First-principles data

Calculations on Sc2GeSiO7 [Cm] with GW (G₀W₀@PBE) yield a computed smallest direct gap of 7.114 eV.
Calculations on IrRu4 [P-3m1, #164] (-1.5% axial strain along [0001] at fixed cross-section) with DFT (PBE) yield a mean distance to the nearest neighbour of 2.633 Å, a shortest distance from Ir to its first shell of neighbours of 2.660 Å and a longest distance from Ir to its first shell of neighbours of 2.729 Å.
With WC, we obtain for ZnSnN2 [Pmn21] (remark: doubtful: it includes the strain energy of another functional's geometry) an energy relative to the Pna21 order of 89.34 meV/atom.
Calculations on Ga2Ni2HfSr [Imm2, #44] (0.5 GPa) with DFT (PBE) yield a volume of 19.0 Å³ per atom.
Calculations on WSe3 [P4/ncc] with revTPSS yield a hole mass (harmonic mean over directions) of 1.027 m_e.
With MACE-MPA-0 (machine-learned potential), we obtain for zinc-blende ZnSe [F-43m, #216] (+2.4% axial strain along [110] at fixed cross-section) an energy relative to the unstrained cell of 4.086 meV/atom and a uniaxial stress, positive in tension of 2.242 GPa.
Calculations on NbZrHfN3 [P-3m1, #164] (-1% [11-20] uniaxial strain) with PET-OMAD-S (machine-learned potential) yield a volume of 11.2 Å³ per atom.
With r2SCAN meta-GGA, we obtain for dinickel phosphide [P-62m, #189] (-3.6% [0001] uniaxial strain) a density of states within about 0.2 eV of the Fermi level of 0.547 states/eV per atom and a uniaxial stress, positive in tension of -5.440 GPa.
With DFT-LDA, we obtain for Cr2LiO4 [Fd-3m, #227] (remark: doubtful) a spin polarisation near the Fermi level of 95.88 %.
With PET-OMat-S (machine-learned potential), we obtain for silver subfluoride (Ag2F) [P-3m1, #164] a lowest optical phonon at the zone centre (negative if imaginary) of 76.74 cm⁻¹.
With GW (G₀W₀@PBE), we obtain for MoSeTe [P-6m2, #187] (under +3.6% shear between [11-20] and [1-100]) a computed band gap of 0.88 eV.
With DFT (PBEsol), we obtain for CuPt-ordered Ga2PAs [R3m, #160] (remark: without LO-TO splitting) a top optical phonon of 350 cm⁻¹.
With HSE06 hybrid DFT, we obtain for half-Heusler BiNiLu (-1.5% biaxial strain in (001), no Poisson relaxation) a computed band gap of 0.20 eV.
Calculations on bcc tantalum metal with DFT (PBE) yield a bulk modulus of 195 GPa. In experiments on it, the bulk modulus is 192 GPa (bcc).
Calculations on Ga4P3As [Amm2, #38] (6 GPa) with PBE+D3 yield a computed smallest direct gap of 1.376 eV.
With DFT (PBE), we obtain for MnCdTe2 [Cm, #8] (-1.5% [100] uniaxial strain) (remark: doubtful) a hole mass (harmonic mean over directions) of 0.342 m_e.
With DFT (PBEsol), we obtain for Fe2CoNiB4 [Pm] a volume of 7.7 Å³ per atom.
With DFT (PBE), we obtain for magnetite (Fe3O4) [Fd-3m] a net moment of 0.57 μB per atom. When it is measured, the saturation moment per atom is 0.581 μB (magnetite).
With DFT (PBE), we obtain for Ni5Mo3B2 [P4/mbm, #127] an energy of formation of -0.06 eV per atom.
Calculations on CdCl2-type manganese dichloride with rVV10 (remark: not the ground state) yield a shear modulus (Hill average) of 12.01 GPa, a Young's modulus (Hill average) of 31.23 GPa, an elastic constant C11 of 65.06 GPa, an elastic constant C12 of 23.30 GPa, an elastic constant C13 of 12.53 GPa and an elastic constant C33 of 29.79 GPa.
Calculations on Ge8Si7C [Cm] (-1.6% uniaxial strain along [001]) with PET-OMat-S (machine-learned potential) yield a volume of 20.2 Å³ per atom.
Calculations on Co2FeMoP2 [P-62m, #189] (+3% [0001] uniaxial strain) with WC yield a density of states within about 0.4 eV of the Fermi level of 0.775 states/eV per atom, a spin polarisation near the Fermi level of -16.22 % and a largest spin moment on one atom of 1.837 μB.
Calculations on Pt5S7Se3 [P3m1, #156] (30% unlike-species pairs, P3m1 ordering) with DFT-LDA (remark: doubtful: it includes the strain energy of another functional's geometry) yield an energy relative to the P3m1 order with 20% unlike pairs of -1.328 meV/atom.
Calculations on Mo3Ti3C4Si2 [P3m1, #156] with DFT (PBEsol) yield a volume of 11.7 Å³ per atom.